r2SCAN+rVV10//rev-vdW-DF2 gives the reaction Ru(C6H6)(tmm)* → Ru(CH2C(CH)CH2)(C6H6)* + H* on Ru(0001) precovered with 10.1 H per nm² (1.59 nm² cell, tmm: trimethylenemethane) (remark: the same calculation in rev-vdW-DF2 missed its lab check on clean surfaces' barriers; the search may have missed a lower arrangement of the layer; any barrier to entering the layer is left out) an energy of the transition state relative to the gas-phase reactant of -1.17 eV.
optB88-vdW//rev-vdW-DF2 gives the dissociation of adsorbed N2H4 into adsorbed NH2NH and H on Mo(321) with 2.4 preadsorbed Cp ligands per nm² (periodic surface cell of 1.67 square nanometres) (remark: the same calculation in rev-vdW-DF2 missed its lab check on clean surfaces' barriers; the layer has a lower arrangement that the search missed; any barrier to entering the layer is left out) an energy of the transition state relative to the gas-phase reactant of -1.12 eV.